According to a mean-field microkinetic model on RPBE//rev-vdW-DF2 (worse than guessing on published processes), thermal ALD of Rh on Rh(111) from RhF6, then CH3CH2I, then H2 (doses: 10 Pa for 2 s then 100 Pa for 10 s then 100 Pa for 10 s, with 5 s purges) (remark: this model missed its lab check; saturation is unsure, as dense layers rebuild the surface; no growth of Rh; that may be false, as this functional puts deposition too far uphill) has a net Rh deposition per ALD cycle at 100 °C of 0.00 atoms/nm² and a net Rh deposition per ALD cycle at 200 °C of 0.020 atoms/nm².